At the r2SCAN level, the 9 non-hydroxyl O atoms (those within 4 Å of the defect) at interstitial H (charge +1; as a hydroxyl; nearest metals Ga at 2.4 Å, In at 2.6 Å, In at 2.7 Å, Zn at 2.8 Å and In at 3.0 Å) in In-Ga-Zn oxide (amorphous, 3:1:1 metal atomic ratio) (remark: not checked against measurements; a learned potential made the glass; without the cell's charged background, about 0.2 eV higher per unit of positive charge) shows an initial-state ⟨E_B(defect) − E_B(no defect)⟩ for the O 1s level of the same atoms of 0.08 eV.
At the r2SCAN level, the 12 O atoms (those within 4 Å of the defect) at an O vacancy (charge +2; the missing O was bonded to 1 Ga and 2 Zn; nearest metals Zn at 2.1 Å, Zn at 2.3 Å, Ga at 2.9 Å, Zn at 3.1 Å and Zn at 3.2 Å) in In-Ga-Zn oxide (amorphous, 1:1:4 metal atomic ratio) (remark: not checked against measurements; a learned potential made the glass; without the cell's charged background, about 0.2 eV higher per unit of positive charge) shows an initial-state ⟨E_B(defect) − E_B(no defect)⟩ for the O 1s level of the same atoms of 0.15 eV.
According to r2SCAN, the 90 O atoms in amorphous In-Zn-O with In:Zn = 1:1 (undefected host, quenched structure no. 7) (remark: not checked against measurements; a learned potential made the glass) has an initial-state contribution to the oxygen 1s binding-energy shift, averaged over the 7 sites bonded to 2 indium and 1 zinc atoms and referenced to the average of all oxygen sites of -0.21 eV, an initial-state contribution to the oxygen 1s binding-energy shift, averaged over the 26 sites bonded to 2 indium and 2 zinc atoms and referenced to the average of all oxygen sites of 0.04 eV, an average initial-state chemical shift in O 1s binding energy for the 4 sites that are 3-fold coordinated by indium, referenced to the mean over all oxygen sites of -0.14 eV, an initial-state contribution to the oxygen 1s binding-energy shift, averaged over the 25 sites bonded to 3 indium and 1 zinc atoms and referenced to the average of all oxygen sites of 0.08 eV, an average initial-state chemical shift in O 1s binding energy for the 5 sites that are 4-fold coordinated by indium, referenced to the mean over all oxygen sites of 0.12 eV and an initial-state contribution to the oxygen 1s binding-energy shift, averaged over the 10 sites bonded to 1 indium and 2 zinc atoms and referenced to the average of all oxygen sites of -0.28 eV.
At the r2SCAN level, the 12 O atoms (those within 4 Å of the defect) at an O vacancy (charge +2; the missing O was bonded to 4 Zn; nearest metals Zn at 2.3 Å, Zn at 2.4 Å, Zn at 2.6 Å, Zn at 3.3 Å and Zn at 3.4 Å) in amorphous Ga-Zn-O with Ga:Zn = 1:5 (remark: not checked against measurements; a learned potential made the glass; without the cell's charged background, about 0.2 eV higher per unit of positive charge) shows an initial-state ⟨E_B(defect) − E_B(no defect)⟩ for the O 1s level of the same atoms of 0.18 eV.